DFT results

r²SCAN run on In8Ga5Sn (space group #82), recoil-free γ-ray resonance absorption by tin-119 finished: isomer shift against CaSnO3 or SnO2 (Sn) = 2.70 mm/s, quadrupole splitting (Sn) = -0.21 mm/s, field gradient Vzz (Sn) = 2.55 ×10²¹ V/m², field gradient's asymmetry (Sn) = 0.00
r²SCAN run on Li4Ni3SnO8 (space group C2/m), 119Sn Mössbauer spectrum finished: isomer shift against CaSnO3 or SnO2 (Sn) = 0.27 mm/s, quadrupole splitting (Sn) = 0.42 mm/s, field gradient Vzz (Sn) = -4.98 ×10²¹ V/m², field gradient's asymmetry (Sn) = 0.22